First-principles data

LaLiS8Y4 (space group I-4) by hybrid DFT (HSE06) (remark: doubtful: the cell and its end members may not have kept one structure) -> energy of mixing from La5LiS8 and Y5LiS8 in the I-4 structure 11.72 meV/atom